Simulation summary

formula, case, theory, remark, result
Ru at an Nb site in a-NbN, average over sites, PBEsol on r²SCAN geometries, not checked against measurements; a learned potential made the glass; sites were chosen for an easy hop of the host's atom, "vacancy binding energy, Eb, with a neighbouring Nb vacancy (positive if attractive) -0.06 eV"
Ti at an Nb site in a-NbN, average over sites, RPBE on r²SCAN geometries, not checked against measurements; a learned potential made the glass; sites were chosen for an easy hop of the host's atom, "vacancy binding energy, Eb, with a neighbouring Nb vacancy (positive if attractive) 0.00 eV; Em into a neighbouring V_Nb 1.08 eV; ΔQ relative to Nb self-diffusion (ΔEm − Eb, vacancy mechanism, Eb > 0 for attraction) -0.36 eV"
Rh on Nb's site in amorphous NbN, mean over sites, RPBE on r²SCAN geometries, not checked against measurements; a learned potential made the glass; sites were chosen for an easy hop of the host's atom, "vacancy binding energy, Eb, with a neighbouring Nb vacancy (positive if attractive) -0.13 eV"
Mo on Nb's site in amorphous Ni60Nb40, mean over sites, RPBE on r²SCAN geometries, not checked against measurements; a learned potential made the glass; some hops differ from the host atom's; only 2 sites gave a value; sites were chosen for an easy hop of the host's atom, "vacancy binding energy, Eb, with a neighbouring Nb vacancy (positive if attractive) -0.15 eV"